First-principles data

O interstitial in amorphous InGaZnO$_{4}$, charge -1, with O bonded to Ga at 1.89 Å, Zn at 2.09 Å, In at 2.19 Å | r2SCAN meta-GGA (remark: a learned potential made the glass; a lower form of another sort isn't counted) | q$_{Bader}$ of that O -1.01 e
interstitial oxygen in amorphous indium zinc oxide (In:Zn = 1:3), charge -1, with O bonded to Zn at 2.09 Å, In at 2.13 Å, Zn at 2.30 Å | r2SCAN meta-GGA (remark: a learned potential made the glass) | q$_{Bader}$ of that O -0.90 e
interstitial oxygen in amorphous indium gallium oxide (In:Ga = 2:1), defect charge -1, one O–Ga bond (1.99 Å) and two O–In bonds (2.12, 2.15 Å) | r2SCAN meta-GGA (remark: a learned potential made the glass) | q$_{Bader}$ of that O -1.07 e